Calculated properties

We ran rev-vdW-DF2//r²SCAN+rVV10 on the reaction SiMe3(OMe) → C4H11OSi* + H* (by C-H scission; SiMe3(OMe) = methoxytrimethylsilane) on bare ruthenium(0001) (1.01 nm² surface unit cell) (remark: not checked against measurements) and found that its reaction energy (from the separated reactants to the adsorbed products, with the surface annealed) is -1.46 eV.
When the dissociation step *CH$_{3}$CH(CH$_{3}$)NC(CH$_{3}$)(O)NCH(CH$_{3}$)CH$_{3}$ → *CH$_{3}$CH(CH$_{3}$)NC(CH$_{3}$)O + *CH$_{3}$CH(CH$_{3}$)N on the (111) facet of Cu is calculated with rev-vdW-DF2 (remark: not checked against measurements), the reaction energy (each species adsorbed separately) is -1.89 eV.
We ran rev-vdW-DF2 on the reaction BI* + H* → HI* + B* on Mo(321) (remark: not checked against measurements) and found that its reaction energy (each species adsorbed separately) is 0.95 eV.
When the reaction cyclo[CCCHCHCHCH]* + O* → cyclo[CCCCHCHCH]* + OH* on Ir(111) is calculated with r²SCAN+rVV10//rev-vdW-DF2 (remark: not checked against measurements), the reaction energy (each species adsorbed separately) is 0.89 eV.
When the reaction thiophene → C4H3S* + H* (by C-H scission, on the surface's metal atoms) on clean TiN(100) (1.16 nm² surface unit cell) is calculated with optB88-vdW//r²SCAN+rVV10 (remark: not checked against measurements), the reaction energy (from the separated reactants to the adsorbed products) is -0.17 eV.
When the reaction O-H* + Ru(EtCp)2 → O-Ru(EtCp)* + EtCpH (Ru(EtCp)2 = bis(ethylcyclopentadienyl)ruthenium) at a full inhibitor layer of butanal (bound by butanal + H* → C4H9O*; 3.0 per nm²), less one molecule per cell, on hydroxylated ZrO$_{2}$(-111) in the monoclinic phase, with 4.5 bridging OH/nm² (1.33 nm² surface unit cell) is calculated with rev-vdW-DF2//r²SCAN+rVV10 (remark: not checked against measurements), the reaction energy (from the separated reactants to the adsorbed products) is 1.34 eV.
We ran r²SCAN+rVV10 on the reaction O-Ru(C5H5)* + HCOOH → O-Ru(O2CH)* + CpH (co-reactant's ligand exchange; following O-H* + RuCp2 → O-Ru(C5H5)* + CpH; the grafted Ru is bonded to one O and one OH of the surface) on α-cristobalite SiO$_{2}$(101) with 4.9 Q3 silanols (single Si-OH) per nm² (surface cell area 1.63 nm²) (remark: not checked against measurements; other bonds change too) and found that its reaction energy (from the separated reactants to the separated products) is 1.62 eV.
We ran RPBE//rev-vdW-DF2 on the reaction Ni(Me-amd)2* + H* → Ni(Me-amd)* + HMe-amd* on Si-terminated NiSi2(111) (HMe-amd: N,N'-dimethylacetamidine, Me-amd: N,N'-dimethylacetamidinate) (remark: this method puts whole depositions too far uphill) and found that its reaction energy (each species adsorbed separately) is -1.11 eV.
We ran rev-vdW-DF2 on SiCl* dissociation to Cl* and Si* on the Rh(111) surface (remark: not checked against measurements) and found that its reaction energy (each species adsorbed separately) is 0.05 eV.
When the reaction CH2OH* → CH2* + OH* on Ni(111) is calculated with optB88-vdW//rev-vdW-DF2 (remark: not checked against measurements), the reaction energy (each species adsorbed separately) is -0.71 eV.
We ran RPBE//rev-vdW-DF2 on the dissociation of HCl* into Cl* and H* on Si-terminated C49 TiSi$_{2}$(021) (lattice parameters a < c < b) (remark: not checked against measurements) and found that its reaction energy (each species adsorbed separately) is -1.31 eV.
We ran HSE06-D3(BJ)//r²SCAN+rVV10 on the reaction O-H* + MoOF4 → O-MoOF3* + HF at a full inhibitor layer of acetylacetone (enol) (bound by Hacac + OH* → C5H7O2* + H2O; 3.6 per nm²), less one molecule per cell, on amorphous Al$_{2}$O$_{3}$ with 7.2×10¹⁴ OH/cm² (1.11 nm² surface unit cell) (remark: not checked against measurements; one patch of a glass that a learned potential made; the slab has a lower form) and found that its reaction energy (from the separated reactants to the adsorbed products) is -1.39 eV and its reaction energy (from the separated reactants to the separated products) is -1.06 eV.
When the reaction Ru(cyclo[CH2CHCHCHCHCH])(CO)3* → Ru(CO)3* + cyclo[CH2CHCHCHCHCH]* on Ru/Si-terminated CsCl-type RuSi(110) is calculated with r²SCAN+rVV10//rev-vdW-DF2 (remark: this method puts whole depositions too far uphill), the reaction energy (each species adsorbed separately) is -0.79 eV.
We ran HSE06-D3(BJ)//r²SCAN+rVV10 on the reaction SiH2* → Si* + H2(g) (elimination from an adsorbed fragment; the group's H leaves with one of its own H atoms) bridging neighbouring atoms of two dimers in one row (Si and Si) on Si(001)-(2×1) with all other surface sites capped by H (surface cell area 2.36 nm²) (remark: not checked against measurements) and found that its reaction energy (to the separated products) is 1.34 eV, its reaction energy (to the adsorbed products, before desorption) is 1.30 eV and its desorption energy of the gaseous product is 0.04 eV.
We ran HSE06-D3(BJ)//r²SCAN+rVV10 on the reaction H* + H* → H2(g) (recombinative desorption) at neighbouring atoms of two dimers in one row (Si-H and Ge-H) on otherwise clean Si(001)-2×1 (2.36 nm² cell) (remark: not checked against measurements; the reference surface relaxed to a lower form) and found that its reaction energy (to the separated products) is 1.43 eV, its reaction energy (to the adsorbed products, before desorption) is 1.33 eV and its desorption energy of the gaseous product is 0.10 eV.
When the reaction TaCl3* → TaCl2* + Cl* on N-terminated ε-TaN(10-11) is calculated with r²SCAN+rVV10//rev-vdW-DF2 (remark: this method puts whole depositions too far uphill), the reaction energy (each species adsorbed separately) is -0.54 eV.
We ran RPBE//rev-vdW-DF2 on the reaction COH* → OH* + C* on Sc/Si-terminated ScSi(010) (axes c < a < b) (remark: not checked against measurements; the program warned about an electronic state) and found that its reaction energy (each species adsorbed separately) is -1.62 eV.
When the reaction Al(Me-amd)(C2H5)2* → Al(Me-amd)(C2H5)* + C2H5* on Al/Sc-terminated Al3Sc(111) (Me-amd: N,N'-dimethylacetamidinate) is calculated with rev-vdW-DF2 (remark: this method puts whole depositions too far uphill), the reaction energy (each species adsorbed separately) is -0.28 eV.
We ran RPBE//rev-vdW-DF2 on the reaction Ir(acac)(CO)* → Ir(CO)* + acac* on Si-terminated IrSi(011) (axes b < a < c) (acac: acetylacetonate) (remark: this method puts whole depositions too far uphill) and found that its reaction energy (each species adsorbed separately) is 0.18 eV.
We ran optB88-vdW//rev-vdW-DF2 on AlH(CH$_{3}$)I(ads) → AlHI(ads) + CH$_{3}$(ads) on γ-TiAl(110) with Al termination (remark: this method puts whole depositions too far uphill) and found that its reaction energy (each species adsorbed separately) is 0.35 eV.
We ran rev-vdW-DF2//r²SCAN+rVV10 on the etch step *NbF3 + *F → NbF4(g) (the Nb is an adatom, and takes F from the terrace) on F-covered Nb(110) (0.8 F atoms per nm² on the terrace) (surface unit cell of 1.23 nm²) (remark: not checked against measurements) and found that its reaction energy (to the adsorbed products, before desorption) is 0.51 eV and its reaction energy (to the adsorbed product in its lowest form found) is -0.11 eV.
When the reaction [C4H11O3P]* + Ru(tmm)(CO)3 → [C4H11O3P]Ru(tmm)(CO)2* + CO (Ru(tmm)(CO)3 = tricarbonyl(trimethylenemethane)ruthenium) at a full inhibitor layer of butylphosphonic acid (bound by BuPO3H2 + OH* → PC4H10O3* + H2O; 3.4 per nm²) on amorphous TiO2 with 4.1 OH per nm² (1.46 nm² cell) is calculated with r²SCAN+rVV10 (remark: not checked against measurements; one patch of a glass that a learned potential made; the separated products may be too high), the reaction energy (from the separated reactants to the separated products) is 0.88 eV.
We ran optB88-vdW//r²SCAN+rVV10 on the reaction MoCl5 → MoCl5* (between the inhibitors) at a full inhibitor layer of 1-hexene (bound by BuCHCH2 → C6H11* + ½ H2; 3.4 per nm²) on bare tungsten(110) (1.48 nm² surface unit cell) (remark: not checked against measurements; the inhibitors move aside, over an unknown barrier) and found that its reaction energy (from the separated reactants to the adsorbed products) is -3.35 eV.
We ran rev-vdW-DF2 on the reaction SiCl2OCH(CH2N(CH3)2)(CH3)* → SiClOCH(CH2N(CH3)2)(CH3)* + Cl* on Ni/Si-terminated NiSi(111) (remark: not checked against measurements) and found that its reaction energy (each species adsorbed separately) is -0.58 eV.
We ran RPBE//rev-vdW-DF2 on TaI$_{5}$* + AlH$_{3}$* → AlH$_{3}$I* + TaI$_{4}$* on Al$_{3}$Ta(110) (Al termination) (remark: this method puts whole depositions too far uphill) and found that its reaction energy (each species adsorbed separately) is -1.17 eV.
We ran r²SCAN+rVV10 on the reaction SnCl4(g) → SnCl3* + Cl* (dissociative adsorption) at two bonded surface atoms (bare Ge and bare Ge) on otherwise hydrogen-terminated Ge(110) surface (surface cell area 1.36 nm²) (remark: not checked against measurements) and found that its reaction energy (from the separated reactants to the product) is -2.43 eV.
When the reaction [C4H9S]* + HfCp(NMe2)3 → NMe2* + [C4H9S]Hf(C5H5)(NMe2)2 (HfCp(NMe2)3 = (cyclopentadienyl)tris(dimethylamido)hafnium) at a full inhibitor layer of butanethiol (bound by BuSH + OH* → C4H9S* + H2O; 3.3 per nm²), less one molecule per cell, on amorphous HfO2 with 6.7 OH per nm² (1.19 nm² cell) is calculated with rev-vdW-DF2//r²SCAN+rVV10 (remark: not checked against measurements; in the adsorbed product the ligand only bridges to the surface; one patch of a glass that a learned potential made), the reaction energy (from the separated reactants to the adsorbed products) is -0.12 eV.
We ran optB88-vdW//rev-vdW-DF2 on the reaction Si2* → 2 Si* on Al-terminated θ-CuAl2(001) (remark: not checked against measurements) and found that its reaction energy (each species adsorbed separately) is -0.64 eV.
We ran optB88-vdW//rev-vdW-DF2 on the splitting of Al(C$_{2}$H$_{5}$)I* into AlI* and C$_{2}$H$_{5}$* on the Al$_{3}$Ti(110) surface with aluminum as the outermost layer (remark: this method puts whole depositions too far uphill) and found that its reaction energy (each species adsorbed separately) is 0.46 eV.
When the reaction Si-O + H2O → Si-OH + H-O of one molecule with one Si-O bond in amorphous SiOCN with 11% H (modelled as Si40O40N18C10H14) (at one 1.67 Å bond picked for a low product, with the attacked Si bonded to 3 O and 1 C, and the leaving O to 2 Si at an angle of 172° to the bond) is calculated with r²SCAN+rVV10 (remark: this method missed its lab check on reaction energies; the glass is a bond-switching model), the reaction energy (from the free gas and the empty glass, negative if favourable) is -1.16 eV.
We ran optB88-vdW//rev-vdW-DF2 on the reaction Rh(acac)(CO)* → Rh(acac)* + CO* on Si-terminated MnP-type RhSi(011) (axes b < a < c) (acac: acetylacetonate) (remark: this method puts whole depositions too far uphill) and found that its reaction energy (each species adsorbed separately) is 0.02 eV.
When CCCHCCC(ads) → CCHCC(ads) + C2(ads) on mixed-terminated (Al/Ir) IrAl(110) is calculated with RPBE//rev-vdW-DF2 (remark: not checked against measurements), the reaction energy (each species adsorbed separately) is 0.25 eV.